First-principles data

H/Si(111) at a coverage of one H on every top-layer Si atom, etch step (*Si)3SiCl + HF(g) → (*Si)2SiClF + *SiH (HF breaking the Si-Si back bond), 1.15 nm² surface cell by r2SCAN+rVV10 (remark: this method missed its lab check on barriers; other bonds change too) -> activation barrier (from the adsorbed state) 1.98 eV, transition-state energy (relative to the separated reactants) 1.75 eV, reverse barrier 2.03 eV
α-cristobalite SiO2(101) with single silanols (one OH per surface Si) at 4.9 per nm², reaction O-Sb(OEt)2* + H2S → O-Sb(OEt)(SH)* + EtOH (co-reactant's ligand exchange; following O-H* + Sb(OEt)3 → O-Sb(OEt)2* + EtOH; the grafted Sb is bonded to one O of the surface), 1.63 nm² surface cell by rev-vdW-DF2//r2SCAN+rVV10 (remark: r2SCAN+rVV10 missed its lab check on barriers) -> activation barrier (from the adsorbed state) 0.41 eV, transition-state energy (relative to the separated reactants) 0.02 eV, reverse barrier (from the adsorbed products) 0.08 eV, overall barrier (largest rise from any state to a later one, desorption included) 0.41 eV
β-Si3N4(0001) slab with 6.0 NH2 and 6.0 NH surface sites per nm², reaction N-H* + LaCp3 → N-La(C5H5)2* + CpH (first ligand exchange), 1.50 nm² supercell by rev-vdW-DF2//r2SCAN+rVV10 (remark: r2SCAN+rVV10 missed its lab check on barriers) -> activation barrier (from the adsorbed state) 1.54 eV, transition-state energy (relative to the separated reactants) 0.49 eV, reverse barrier (from the adsorbed products) 0.21 eV, overall barrier (largest rise from any state to a later one, desorption included) 1.76 eV
H-covered Ge(100)-(2×1) at 1 ML (one H per dimer atom), reaction Ge-H* + Ti(NMe2)4 → Ge-Ti(NMe2)3* + HNMe2 (ligand exchange on a hydrogen-ended surface), 1.28 nm² surface cell by rev-vdW-DF2//r2SCAN+rVV10 (remark: not checked against measurements; a lower path may exist) -> activation barrier (from the adsorbed state) 0.25 eV, transition-state energy (relative to the separated reactants) -0.32 eV, reverse barrier (from the adsorbed products) 0.32 eV, overall barrier (largest rise from any state to a later one, desorption included) 0.25 eV